DFT results

formula & case & method & remark & result \\
\hline
CH$_{3}$Cl* → CH$_{3}$* + Cl* on Rh(111) & - & harmonic transition-state theory on optB88-vdW//rev-vdW-DF2 & the same calculation in rev-vdW-DF2 missed its lab check on barriers & 200 °C forward rate constant, log10(k/s⁻¹) 5.1; 300 °C forward rate constant, log10(k/s⁻¹) 6.5; 400 °C forward rate constant, log10(k/s⁻¹) 7.5; log10 of the site-normalized backward rate constant in s⁻¹ at unit coverages, 300 °C -2.8; log10 of the reaction probability per incident gas molecule at 300 °C -3.4 \\
NH$_{3}$(ads) → NH$_{2}$(ads) + H(ads) on Mo(110) at a F precoverage of 7.1 nm⁻² & simulation cell of 1.12 nm² in the surface plane & harmonic transition-state theory on rev-vdW-DF2 & this method missed its lab check on clean surfaces' barriers; the barrier may be too high, as the path starts above the reactants' lowest state; the layer rearranges into a higher form than its reference, and a lower one may exist & 200 °C forward rate constant, log10(k/s⁻¹) 4.3; 300 °C forward rate constant, log10(k/s⁻¹) 5.8; 400 °C forward rate constant, log10(k/s⁻¹) 6.9; log10 of the site-normalized backward rate constant in s⁻¹ at unit coverages, 300 °C 2.1 \\
Si$_{2}$H$_{6}$(ads) → SiH$_{3}$SiH$_{2}$(ads) + H(ads) on Ru(0001) at a Si precoverage of 11.8 nm⁻² & simulation cell of 1.02 nm² in the surface plane & harmonic transition-state theory on rev-vdW-DF2 & this method missed its lab check on clean surfaces' barriers; the layer has a lower arrangement that the search missed & 200 °C forward rate constant, log10(k/s⁻¹) 10.3; 300 °C forward rate constant, log10(k/s⁻¹) 10.6; 400 °C forward rate constant, log10(k/s⁻¹) 10.8; log10 of the reaction probability per incident gas molecule at 300 °C -1.5 \\
reaction Al(N(CH3)2)* → Al* + N(CH3)2* on Al-terminated γ-TiAl(110) & - & harmonic transition-state theory on rev-vdW-DF2 & this method missed its lab check on barriers & 200 °C forward rate constant, log10(k/s⁻¹) 3.6; 300 °C forward rate constant, log10(k/s⁻¹) 5.4; 400 °C forward rate constant, log10(k/s⁻¹) 6.7; log10 of the site-normalized backward rate constant in s⁻¹ at unit coverages, 300 °C 8.9 \\
reaction MoI* → Mo* + I* on Mo/N-terminated β-Mo2N(001) & - & harmonic transition-state theory on RPBE//rev-vdW-DF2 & - & 200 °C forward rate constant, log10(k/s⁻¹) 11.5; 300 °C forward rate constant, log10(k/s⁻¹) 11.7; 400 °C forward rate constant, log10(k/s⁻¹) 11.8; log10 of the site-normalized backward rate constant in s⁻¹ at unit coverages, 300 °C 10.8 \\
the reaction CH3CH(CH2)OH* → CH3C(CH2)OH* + H* on Ir(111) & - & harmonic transition-state theory on rev-vdW-DF2 & this method missed its lab check on barriers & 200 °C forward rate constant, log10(k/s⁻¹) 10.3; 300 °C forward rate constant, log10(k/s⁻¹) 10.9; 400 °C forward rate constant, log10(k/s⁻¹) 11.3; log10 of the site-normalized backward rate constant in s⁻¹ at unit coverages, 300 °C 7.5 \\